Computed values

| Compound | System | Theory | Remark | E_TS − E(separated reactants) [eV] |
|---|---|---|---|---|
| non-crystalline HfO2 with 6.7 surface OH groups per square nanometer | reaction Hf(NMe2)4 → HfC8H24N4(H)* (in which the surface's O-H bond parts, with what it took from the surface in brackets; Hf(NMe2)4 = tetrakis(dimethylamido)hafnium) at a full inhibitor layer of FC6H4NH2 (bound by FC6H4NH2 + OH* → C6H5NF* + H2O; 3.3 per nm²), less one molecule per cell,, supercell area of 1.19 nm² | r2SCAN+rVV10 | not checked against measurements; from a constrained structure, not a true saddle; one patch of a glass that a learned potential made | -1.26 |